First-principles data

Experiment gives V3Si (Pm-3n) a band gap of 0 eV (a metal, no gap). PBEsol gives A15 V3Si (space group Pm-3n) a calculated E_gap of 0.00 eV.